{"compound": "Ba2Cu2STe2", "space_group": "C2/m, No. 12", "method": "PBEsol", "remark": "doubtful", "static ε_r": 17.6}
{"compound": "K2MgH3F", "space_group": "Immm, No. 71", "system": "+1% isotropic strain within the (001) plane", "method": "PBEsol", "static ε_r": 7.9}
{"compound": "BeZn4Se3Te2", "space_group": "Imm2, No. 44", "method": "PBEsol", "remark": "doubtful", "static ε_r": 10.5}
{"compound": "B6SbP5", "space_group": "P31m, No. 157", "method": "r2SCAN", "remark": "doubtful", "static ε_r": 9.5}
{"compound": "RbSr2O6I", "space_group": "R-3, No. 148", "method": "r²SCAN+D4", "static ε_r": 8.9}
{"compound": "RbLuTe2", "space_group": "R-3m, No. 166", "method": "PBEsol", "static ε_r": 13.2}
{"compound": "BaSiP2O8", "space_group": "C2/m", "method": "PBEsol", "static ε_r": 8.8}
{"compound": "Cs4RbAgO2Te", "space_group": "P4/mmm, No. 123", "method": "r2SCAN", "static ε_r": 9.4}